Computed values

Q: What does r2SCAN meta-GGA give for CsBaIrH6 (F-43m)?
A: The magnetization M is 0.0 μ_B/atom.

Q: What does r2SCAN+rVV10 give for Li₂SbAsTe₄ (#8)?
A: The magnetization M is 0.0 μ_B/atom.

Task: estimate the GGA-PBE result for Li₂CuSiP (#160).
Answer: magnetization M 0.0 μ_B/atom

Q: What does GGA-PBE give for KBeAs (#194)?
A: The magnetization M is 0.0 μ_B/atom.

Q: What does r2SCAN+rVV10 give for Rb₂NaCuS₂ (#72)?
A: The magnetization M is 0.0 μ_B/atom.

Task: estimate the r2SCAN+rVV10 result for BaCaF8 (P2/m).
Answer: magnetization M 0.0 μ_B/atom

Q: What does r2SCAN meta-GGA give for MoN₂H (#156) (remark: the magnetic order is undecided)?
A: The magnetization M is 0.0 μ_B/atom.

Q: What does GGA-PBEsol give for LaCoSi₂ (#63)?
A: The magnetization M is 0.0 μ_B/atom.